First-principles data

- Al4NPAs2 in P-4m2: HSE volume 18.3 Å³/atom
- RbOsBr6 in R-3m, 1 GPa: r²SCAN volume 34.1 Å³/atom
- B2 PdAl in Pm-3m: LDA volume 13.8 Å³/atom
- Ge2Sn3C3 in Pm, +0.75% strain applied along the [100] axis: PET-OMAD-S (machine-learned potential) volume 17.6 Å³/atom